{"formula": "B1 PbTe", "case": "Zn_Pb defect, 1/16 substitution", "xc": "r2SCAN+rVV10", "ΔE_sub [eV]": 0.71}
{"formula": "BaLaPd2Ga2", "sg": "P-3m1", "case": "Au_Pd defect, 1/8 substitution", "xc": "hybrid DFT (HSE06)", "remark": "doubtful", "ΔE_sub [eV]": 0.23}
{"formula": "Y2FePt3Ge4", "sg": "P-4m2", "case": "Pd_Pt defect (4-fold site), 1/12 substitution", "xc": "DFT (r2SCAN)", "ΔE_sub [eV]": 0.47}
{"formula": "stibioclaudetite (SbAsO3)", "sg": "P21/c", "case": "Zn substituting for Sb, 1 in 8", "xc": "r2SCAN+rVV10", "remark": "doubtful: it includes the strain energy of another functional's geometry", "ΔE_sub [eV]": 1.89}
{"formula": "NbTeBr3", "sg": "P2/c", "case": "Se substituting for Te, 1 in 8", "xc": "mBEEF", "remark": "doubtful: it includes the strain energy of another functional's geometry", "ΔE_sub [eV]": -0.35}
{"formula": "MgInAlTe4", "sg": "I-4", "case": "Hf_In defect, 1/5 substitution", "xc": "SevenNet-l3i5 (machine-learned potential)", "ΔE_sub [eV]": -0.21}
{"formula": "Rb2TeO4", "sg": "I4/mmm", "case": "N_O defect (next to 2 Te), 1/20 substitution", "xc": "hybrid DFT (HSE06)", "ΔE_sub [eV]": 4.67}
{"formula": "benitoite-type BaSi4O9", "case": "Ni_Si defect (6-fold site), 1/8 substitution", "xc": "DFT (r2SCAN)", "ΔE_sub [eV]": 7.04}